DFT results

formula  symmetry  case  functional  remark  principal ¹⁷⁷Hf hyperfine value (smallest in size) [MHz]  principal ¹⁷⁷Hf hyperfine value (middle in size) [MHz]  principal ¹⁷⁷Hf hyperfine value (largest in size) [MHz]
monoclinic HfO2  No. 14  F-Nb pair (F_O–Nb_Hf), charge -1, spin 1/2, on the O site with 3 Hf at a mean 2.08 Å, about C1 symmetry, nucleus: Hf with 7 O at 2.08 to 2.25 Å, 3.21 Å from the atom with the most spin  HSE06  hardly checked against measurements for such a metal; this charge is never the stable one; the isotropic part lacks core polarization  1.72  8.27  9.47